DFT results

Ag8Sb (I4/mmm) by MACE-MPA-0 (machine-learned potential) => bulk elastic modulus 74 GPa
Hf6ZnSn2 (P-62m) by GGA-PBEsol => bulk elastic modulus 124 GPa